DFT results

1. Ta5Zr3N6 (C2/m): PET-OMat-S (machine-learned potential) lowest zone-centre optic mode frequency (negative when imaginary) 68.25 1/cm
2. GaAlS2 (Cm): SevenNet-l3i5+D3(BJ) (machine-learned potential) lowest zone-centre optic mode frequency (negative when imaginary) 68.33 1/cm